DFT results

crystal  symmetry  method  net magnetic moment μ [μB/atom]
trigonal ThK2I6  #162  vdW-DF-cx  0.00